DFT results

Crystal; Symmetry; Method; Result
LaRhS₃; Pnma; DFT (r2SCAN); "average Bader charge of La 1.91 e; average Bader charge of Rh 0.58 e; average Bader charge of S -0.83 e"
Hf₄Co₄Ge₇; I4/mmm; DFT (r2SCAN); "average Bader charge of Hf 1.44 e; average Bader charge of Co -0.30 e; average Bader charge of Ge -0.65 e"
Cu2HgSnTe4; I-42m; r²SCAN+rVV10; "average Bader charge of Cu 0.21 e; average Bader charge of Hg 0.14 e; average Bader charge of Sn 0.76 e; average Bader charge of Te -0.33 e"
Sr₃Pd₂P₃; Cmcm; DFT (r2SCAN); "average Bader charge of Sr 1.41 e; average Bader charge of Pd -0.59 e; average Bader charge of P -1.01 e"
Cu₂PdSe₄; Imma; DFT (r2SCAN); "average Bader charge of Cu 0.52 e; average Bader charge of Pd 0.33 e; average Bader charge of Se -0.34 e"
GaSnF₄; C2/m; DFT (r2SCAN); "average Bader charge of Ga 1.51 e; average Bader charge of Sn 1.65 e; average Bader charge of F -0.79 e"
Ra₂LuIrO₆; Fm3̄m; DFT (r2SCAN); "average Bader charge of Ra 1.62 e; average Bader charge of Lu 2.16 e; average Bader charge of Ir 2.00 e; average Bader charge of O -1.23 e"
Hf₂Ti₄Sn₃N₃; C2/c; DFT (r2SCAN); "average Bader charge of Hf 1.63 e; average Bader charge of Ti 1.40 e; average Bader charge of Sn -0.97 e; average Bader charge of N -1.98 e"
Ho4NiB14; P4/mnc; DFT (r2SCAN); "average Bader charge of Ho 1.71 e; average Bader charge of Ni -0.09 e; average Bader charge of B -0.48 e"
La₂Cu₂O₂TeSe; P4mm; DFT (r2SCAN); "average Bader charge of La 2.03 e; average Bader charge of Cu 0.29 e; average Bader charge of O -1.35 e; average Bader charge of Te -0.90 e; average Bader charge of Se -1.03 e"
Ti₄ZnAlC₂; P6̄m2; DFT (r2SCAN); "average Bader charge of Ti 1.47 e; average Bader charge of Zn -0.89 e; average Bader charge of Al -0.83 e; average Bader charge of C -2.07 e"
BiGaAsO₆; P3̄1c; DFT (r2SCAN); "average Bader charge of Bi 2.30 e; average Bader charge of Ga 2.03 e; average Bader charge of As 2.88 e; average Bader charge of O -1.20 e"
CaHf₄Se₈; R3̄m; r²SCAN+rVV10; "average Bader charge of Ca 1.48 e; average Bader charge of Hf 1.98 e; average Bader charge of Se -1.17 e"
C4H6N4O4; P-1; r²SCAN+rVV10; "average Bader charge of C 1.35 e; average Bader charge of H 0.52 e; average Bader charge of O -1.07 e; average Bader charge of N -1.05 e"
La₁₄YSn; P4/mmm; DFT (r2SCAN); "average Bader charge of La 0.10 e; average Bader charge of Y 0.35 e; average Bader charge of Sn -1.79 e"
Tl₈Se₃Br₂; C2/m; r²SCAN+rVV10; "average Bader charge of Tl 0.49 e; average Bader charge of Se -0.88 e; average Bader charge of Br -0.62 e"
InAl₂SnS₆; C2/c; DFT (r2SCAN); "average Bader charge of In 1.48 e; average Bader charge of Al 2.35 e; average Bader charge of Sn 1.41 e; average Bader charge of S -1.26 e"
Na₃Pm₃HfS₈; R3̄m; r²SCAN+rVV10; "average Bader charge of Na 0.86 e; average Bader charge of Pm 1.95 e; average Bader charge of Hf 2.28 e; average Bader charge of S -1.34 e"
Rb₂Ca₂USe₆; C2/m; r²SCAN+rVV10; "average Bader charge of Rb 0.81 e; average Bader charge of Ca 1.49 e; average Bader charge of U 2.02 e; average Bader charge of Se -1.10 e"
Cs₃GeCl₆; P2₁/c; r²SCAN+rVV10; "average Bader charge of Cs 0.87 e; average Bader charge of Ge 1.50 e; average Bader charge of Cl -0.69 e"
Cr6US8; R-3; DFT (r2SCAN); "average Bader charge of Cr 1.14 e; average Bader charge of U 2.03 e; average Bader charge of S -1.11 e"
WFeAl; I4mm; DFT (r2SCAN); "average Bader charge of W -0.56 e; average Bader charge of Fe -0.93 e; average Bader charge of Al 1.49 e"
Cs2VI5Cl; Cm; r²SCAN+U+rVV10; "average Bader charge of Cs 0.83 e; average Bader charge of V 1.55 e; average Bader charge of I -0.51 e; average Bader charge of Cl -0.64 e"
Rb4La3CeS8; R-3m; r²SCAN+rVV10; "average Bader charge of Rb 0.80 e; average Bader charge of La 1.92 e; average Bader charge of Ce 1.89 e; average Bader charge of S -1.36 e"
SrEuZn₂O₂S₂; P3m1; DFT (r2SCAN); "average Bader charge of Sr 1.56 e; average Bader charge of Eu 1.57 e; average Bader charge of Zn 1.01 e; average Bader charge of O -1.40 e; average Bader charge of S -1.18 e"
Sc₃HfCu₂; P4mm; DFT (r2SCAN); "average Bader charge of Sc 1.12 e; average Bader charge of Hf 0.09 e; average Bader charge of Cu -1.59 e"
SrAg₂ZrF₈; Pmmm; DFT (r2SCAN); "average Bader charge of Ag 0.82 e; average Bader charge of Sr 1.72 e; average Bader charge of Zr 2.90 e; average Bader charge of F -0.78 e"
Y4GeSb2Se; P2/m; r²SCAN+rVV10; "average Bader charge of Y 1.74 e; average Bader charge of Ge -2.02 e; average Bader charge of Sb -1.72 e; average Bader charge of Se -1.49 e"
LaPd₂SnP; P4/nmm; DFT (r2SCAN); "average Bader charge of La 1.63 e; average Bader charge of Pd -0.57 e; average Bader charge of Sn 0.16 e; average Bader charge of P -0.65 e"
ordered Ba₀.₇₅Sr₀.₂₅Y₂CuO₅; Pm; r²SCAN+U; "average Bader charge of Ba 1.54 e; average Bader charge of Sr 1.62 e; average Bader charge of Y 2.19 e; average Bader charge of Cu 1.07 e; average Bader charge of O -1.40 e"
LaZnIn₃; I4̄m2; DFT (r2SCAN); "average Bader charge of La 1.44 e; average Bader charge of Zn -0.23 e; average Bader charge of In -0.41 e"
AgBiS2; R-3m; r²SCAN+rVV10; "average Bader charge of Ag 0.37 e; average Bader charge of Bi 1.42 e; average Bader charge of S -0.89 e"